{"formula": "Ni4BiSb12", "sg": "Im-3", "xc": "DFT-r2SCAN", "density of states at the Fermi level with spin-orbit coupling [per eV per atom]": 0.57}
{"formula": "Ta2V3Rh", "sg": "P63/mmc", "xc": "DFT-r2SCAN", "density of states at the Fermi level with spin-orbit coupling [per eV per atom]": 0.87, "spin-orbit-corrected cohesive energy E_coh [eV per atom]": 6.01}
{"formula": "CaPdSn6", "sg": "Amm2", "xc": "DFT-r2SCAN", "density of states at the Fermi level with spin-orbit coupling [per eV per atom]": 0.42}
{"formula": "Ti5WRh4", "sg": "P4/mmm", "xc": "DFT-r2SCAN", "density of states at the Fermi level with spin-orbit coupling [per eV per atom]": 0.82, "spin-orbit-corrected cohesive energy E_coh [eV per atom]": 5.85}
{"formula": "Y4IrAl12", "sg": "Im-3m", "xc": "DFT-r2SCAN", "density of states at the Fermi level with spin-orbit coupling [per eV per atom]": 0.26, "spin-orbit-corrected cohesive energy E_coh [eV per atom]": 4.46}
{"formula": "Mg2Pt5Sb", "sg": "Pbam", "xc": "DFT-r2SCAN", "density of states at the Fermi level with spin-orbit coupling [per eV per atom]": 0.43}
{"formula": "Ba2NiSbO6", "sg": "Fm-3m", "xc": "r2SCAN+U", "density of states at the Fermi level with spin-orbit coupling [per eV per atom]": 0.52}
{"formula": "Pt5Sn2", "sg": "P4/mmm", "xc": "DFT-r2SCAN", "density of states at the Fermi level with spin-orbit coupling [per eV per atom]": 0.21}
{"formula": "BaCd2SbAs", "sg": "P3m1", "xc": "r2SCAN+rVV10", "density of states at the Fermi level with spin-orbit coupling [per eV per atom]": 0.005}
{"formula": "CaLaPtAu", "sg": "Amm2", "xc": "DFT-r2SCAN", "density of states at the Fermi level with spin-orbit coupling [per eV per atom]": 0.63}
{"formula": "MgPt2", "sg": "C2/m", "xc": "DFT-r2SCAN", "density of states at the Fermi level with spin-orbit coupling [per eV per atom]": 0.57, "spin-orbit-corrected cohesive energy E_coh [eV per atom]": 4.67}
{"formula": "Au5In2Sb2", "sg": "P-1", "xc": "DFT-r2SCAN", "density of states at the Fermi level with spin-orbit coupling [per eV per atom]": 0.37}
{"formula": "WRh6Pt2", "sg": "C2/m", "xc": "DFT-r2SCAN", "density of states at the Fermi level with spin-orbit coupling [per eV per atom]": 0.95, "spin-orbit-corrected cohesive energy E_coh [eV per atom]": 5.65}
{"formula": "Ag5Ga2Sn", "sg": "Immm", "xc": "DFT-r2SCAN", "density of states at the Fermi level with spin-orbit coupling [per eV per atom]": 0.31}
{"formula": "LaNi5Sn2", "sg": "Immm", "xc": "DFT-r2SCAN", "density of states at the Fermi level with spin-orbit coupling [per eV per atom]": 0.86}
{"formula": "Sc2MnIr3", "sg": "P63/mmc", "xc": "DFT-r2SCAN", "density of states at the Fermi level with spin-orbit coupling [per eV per atom]": 0.65, "spin-orbit-corrected cohesive energy E_coh [eV per atom]": 5.91}
{"formula": "La3AgSn3", "sg": "C2/m", "xc": "DFT-r2SCAN", "density of states at the Fermi level with spin-orbit coupling [per eV per atom]": 0.46}
{"formula": "Fe3Ir", "sg": "Fm-3m", "xc": "DFT-r2SCAN", "density of states at the Fermi level with spin-orbit coupling [per eV per atom]": 0.31, "spin-orbit-corrected cohesive energy E_coh [eV per atom]": 5.21}
{"formula": "In2Bi", "sg": "I4/mmm", "xc": "r2SCAN+rVV10", "density of states at the Fermi level with spin-orbit coupling [per eV per atom]": 0.48}
{"formula": "Hf2NiCu3Ga2", "sg": "P3m1", "xc": "DFT-r2SCAN", "density of states at the Fermi level with spin-orbit coupling [per eV per atom]": 0.40}
{"formula": "BaAu10In2", "sg": "Fmmm", "xc": "DFT-r2SCAN", "density of states at the Fermi level with spin-orbit coupling [per eV per atom]": 0.26}
{"formula": "OsOI2Cl", "sg": "C2/m", "xc": "r2SCAN+rVV10", "density of states at the Fermi level with spin-orbit coupling [per eV per atom]": 0.46}
{"formula": "Sc5Pd2Bi", "sg": "I4/mcm", "xc": "DFT-r2SCAN", "density of states at the Fermi level with spin-orbit coupling [per eV per atom]": 0.64}
{"formula": "CaLaPd5Sn2", "sg": "P4/mmm", "xc": "DFT-r2SCAN", "density of states at the Fermi level with spin-orbit coupling [per eV per atom]": 0.40}